DFT results

| Compound | Symmetry | Case | Functional | Volume per atom [Å³ per atom] |
|---|---|---|---|---|
| monoclinic ordered Ta1.5Nb0.5O5 | Cm | pressurized to 8 GPa | GGA-PBEsol | 13 |